First-principles data

LDA+U run on monoclinic NaFeO₂ (sodium ferrite) in C2/m, Zn substitutional on Na, 1 in 8 finished: calculated largest eigenvalue gap in the neighborhood of the Fermi level = 0.856 eV, calculated E_gap (HOMO-LUMO) = 0.160 eV
GGA-PBE run on orthorhombic PdNiGe₂ in Pmn2₁, (100) surface plane, 3.5 Å film (remark: doubtful: it includes the strain energy of another functional's geometry) finished: surface energy = 1.0 J m-2
r2SCAN+SOC run on ThCd3 in P63/mmc, (0001) surface, 9.8 Å film (remark: doubtful) finished: N(E) within ~0.2 eV of EF = 0.623 states/eV per atom
GGA-PBE run on L12 PdPt₃, Cd substitutional on Pd, 25% Cd (remark: doubtful) finished: N(E) within ~0.4 eV of EF = 1.358 states/eV per atom
TPSS run on fluorite-type cobalt disilicide finished: N(E) within ~0.4 eV of EF = 0.359 states/eV per atom
PET-OMat-S (machine-learned potential) run on trigonal InGa₂Sb₃ in P3m1 finished: cell volume per atom = 32 A^3/atom
GGA-PBEsol run on orthorhombic Ru₂P (diruthenium phosphide) in Pnma, (010) surface plane, 5.8 Å film finished: N(E) within ~0.2 eV of EF = 1.125 states/eV per atom
HSE run on trigonal AgCuCl₂ in P3m1, (112̄0) surface plane, 7.9 Å film finished: calculated Eg (direct) = 2.923 eV
GGA-PBEsol run on hexagonal Hf₆FeGa₂ in P6̄2m, neutral antisite Fe on the Hf sublattice (13-fold site), 27-atom cell finished: N(E) within ~0.4 eV of EF = 0.979 states/eV per atom, degree of spin polarisation around EF = -3.43 %, net μ_spin per cell = 1.653 μ_B, maximum local spin moment = 2.292 μ_B
optB88-vdW run on orthorhombic InAlPAs in Pmm2 finished: cell volume per atom = 25 A^3/atom
GGA-PBE run on Pb5SeTe4 in R-3m, (11-20) surface, 6.8 Å film (remark: doubtful) finished: workfunction = 4.2 eV
GGA-PBEsol run on monoclinic Al₃Ga₃As₂P₄ in Cm finished: ρ = 3.697 g/cm^3, average nearest-neighbour interatomic distance = 2.376 Å, a = 17.01 Å, lattice parameter b = 3.911 Å, c = 7.822 Å, ∠(a, c) of the conventional cell = 103.3 °
SCAN run on trigonal LuSc₂N₃ in P3̄m1, C substitutional on N (next to 6 Sc), 16.7% C finished: N(E) within ~0.4 eV of EF = 0.162 states/eV per atom
PET-OMAD-S (machine-learned potential) run on monoclinic PdTaNbSe₆ in Cm (remark: doubtful: it includes the strain energy of another functional's geometry) finished: formation energy per atom = -0.7 eV per atom
PET-OMat-S (machine-learned potential) run on orthorhombic NbIrSi in Pnma, (001) surface plane, 7.3 Å film finished: surface energy = 2.6 J m-2
SevenNet-l3i5 (machine-learned potential) run on rock-salt calcium monoselenide in Fm3̄m, (001) surface plane, 17.9 Å film finished: surface energy = 0.3 J m-2
SevenNet-0 (machine-learned potential) run on rhombohedral CdInAlO₄ in R3m, Hg substitutional on In, under +1.5% of biaxial strain in the (0001) plane (on the ordered crystal's own axes), 1 in 4 finished: energy of substitution = 4.0 eV
PBEsol+D3(BJ) run on rhombohedral InGaAl₂O₆ in R3, neutral vacant Ga site, 40-atom cell finished: net μ_spin per cell = 3 μ_B, maximum local spin moment = 0.406 μ_B
HSE06@PBE run on HfZrO4 in P-4m2, neutral Hf vacancy, 24-atom cell finished: calculated largest eigenvalue gap in the neighborhood of the Fermi level = 3.209 eV, calculated E_gap (HOMO-LUMO) = 1.431 eV, net μ_spin per cell = 4 μ_B, maximum local spin moment = 0.409 μ_B
MACE-MPA-0 (machine-learned potential) run on hexagonal Ti₃Si₃N₈ in P6̄, Al substitutional on Ti, 1 in 6 finished: energy of substitution = 0.5 eV
PET-MAD-S 1.6 (machine-learned potential) run on trigonal CsRbHfF₆ in P3m1 finished: GH = 13.47 GPa, aggregate Young's modulus Y (VRH) = 34.77 GPa, max. Γ phonon freq. (computed cell) = 568.9 cm⁻¹, formation energy referenced to the P3̄m1 phases of Cs₂HfF₆ and Rb₂HfF₆ = 7.214 meV atom⁻¹, polycrystalline Poisson's ratio ν (Hill average) = 0.291, longitudinal sound speed in the polycrystalline material = 2.976 km/s
PET-OMAD-S (machine-learned potential) run on monoclinic In₄Ga₂Al₂Sb₅As₃ in Pm finished: formation energy per atom = -0.1 eV per atom
GGA-PBEsol run on ScBC, (11-20) film, about 7 Å thick finished: a = 5.022 Å, lattice parameter b = 7.188 Å, average nearest-neighbour interatomic distance = 1.886 Å, height difference Δz between the highest and lowest atoms = 6.263 Å
EAM (force field) run on orthorhombic ordered W₀.₈Mo₀.₂ in Fmmm, (010) surface plane, 9.0 Å film finished: surface energy = 2.5 J m-2